Calculated properties

formula	symmetry	system	functional	remark	result
SrNiIn4	Cmcm	(110) surface, 4.3 Å slab	DFT (PBEsol)	-	electron work function 3.68 eV
LiH2OCl	Pmma	S at the Cl position (S_{Cl}), 1 of 8 replaced	r2SCAN+rVV10	-	theoretical largest energy gap near the Fermi level 3.896 eV; theoretical E_LUMO − E_HOMO 1.169 eV
Heusler MnRh2Al	-	(110) surface, 6.3 Å slab	DFT (r2SCAN)	doubtful	spin polarization ratio near the Fermi energy 47.29 %
La3Ga3Al8	Immm	Hg at the Ga position (Hg_{Ga}) (10-fold site), 1 of 9 replaced	DFT (r2SCAN)	doubtful: it includes the strain energy of another functional's geometry	ΔE_sub 0.16 eV
Sc4InSnC2	P-6m2	Ta at the Sc position (Ta_{Sc}) (site 1 of 2), 1 of 16 replaced	MACE-MPA-0 (machine-learned potential)	-	ΔE_sub 0.02 eV
Mg3PdAl3Ge2	P-62m	(10-10) surface, 5.8 Å film	DFT (r2SCAN)	-	surface energy γ 1.03 J m⁻²
Ba2TiNbO6	P4/mmm	neutral O vacancy (V_{O}) (next to 1 Nb and 1 Ti), relative to the pure elements, supercell of 30 atoms	MACE-MPA-0 (machine-learned potential)	-	E_f 5.88 eV
Co5Cu	P-6m2	-	hybrid DFT (HSE06)	doubtful: the run may have ended in a false, metastable or unconverged electronic or spin state	DOS near EF (about ±0.2 eV) 0.276 states/eV per atom; spin polarization ratio near the Fermi energy -18.71 %; maximum local spin moment 2.116 Bohr magnetons
YTi2Al4	I4/mmm	(100) surface, 6.8 Å slab	DFT (r2SCAN)	-	DOS near EF (about ±0.2 eV) 1.050 states/eV per atom
YZr2Zn9	C2/m	Hf at the Zr position (Hf_{Zr}), 1 of 6 replaced	DFT (PBEsol)	-	ΔE_sub 0.25 eV
InGaAlP3	Cmc2_1	-	GAM	doubtful: it includes the strain energy of another functional's geometry	E_f -0.13 eV atom⁻¹
Ru2Co2NiRh	Pmm2	-	DFT (r2SCAN)	-	theoretical Eg 0.00 eV
Zn3S2Se	Cmc2_1	(110) surface, 11.3 Å slab	DFT (PBEsol)	-	valence band maximum below the vacuum level 5.97 eV
SrOsO3	C2/m	-	DFT (r2SCAN)	-	closest atom–atom distance 1.862 Å
SrPtGa	P-6m2	(11-20) surface, 10.8 Å slab	optB88-vdW	doubtful: it includes the strain energy of another functional's geometry	surface energy γ 0.95 J m⁻²
La5Ag4Cu	P4/mmm	(110) surface, 10.4 Å film	r2SCAN+rVV10	-	DOS near EF (about ±0.2 eV) 0.981 states/eV per atom
ThIrBi	F-43m	-	DFT (PBEsol)	-	softest optical mode frequency at q = 0 (negative if unstable) 96.19 cm^-1
ordered Mg0.4Cd0.6S	R-3m	-	DFT (r2SCAN)	-	E_f -1.11 eV atom⁻¹
ordered LaP0.8As0.2	Immm	(010) surface, 12.0 Å slab	DFT (PBEsol)	-	electron work function 3.71 eV
ordered InAs0.2Sb0.8	R-3m	(11-20) surface, 6.3 Å slab	DFT (r2SCAN)	doubtful: it includes the strain energy of another functional's geometry	surface energy γ 0.48 J m⁻²
Ca2Cu4ZnGe3	P-4m2	neutral Zn-on-Cu antisite (site 2 of 3), 30-atom cell	MS-B86bl	-	DOS near EF (about ±0.4 eV) 0.379 states/eV per atom
InGaPSb	Pmm2	(100) surface, 14.7 Å slab	DFT (r2SCAN)	-	CBM depth below vacuum 4.17 eV
PdPtSb2	P-3m1	-	DFT (r2SCAN)	-	DOS near EF (about ±0.4 eV) 0.477 states/eV per atom
GaMoO4F	P4/nmm	(100) surface, 13.6 Å film	hybrid DFT (HSE06)	-	theoretical direct band gap 4.631 eV